Calculated properties

Si/β-Si3N4(0001) (single adatom, clean surface) by r2SCAN+rVV10 (remark: not checked against measurements; the adatom is metastable, as it's lower once it enters or rearranges the surface; the program warned about an electronic state; the surface is metastable, as it has a lower form) → E_ads (vs. isolated atom, negative = bound) -4.856 eV
lone Ru adatom on the Ag-alloyed W(110) surface, with Ag in 25% of top-layer sites by RPBE (remark: the same calculation in r2SCAN+rVV10 missed its lab check on metal adatoms; the added element's arrangement is assumed) → E_ads (vs. isolated atom, negative = bound) -6.258 eV
lone Mo adatom on the Mg-alloyed Co(0001) surface, with Mg in 25% of top-layer sites by RPBE (remark: the same calculation in r2SCAN+rVV10 missed its lab check on metal adatoms; the adatom is metastable, as it's lower once it enters or rearranges the surface; the added element's arrangement is assumed) → E_ads (vs. isolated atom, negative = bound) -3.744 eV
lone Mo adatom on the Ga-alloyed Ru(0001) surface, with Ga in 25% of top-layer sites by GGA-PBEsol (remark: the same calculation in r2SCAN+rVV10 missed its lab check on metal adatoms; the added element's arrangement is assumed) → E_ads (vs. isolated atom, negative = bound) -5.932 eV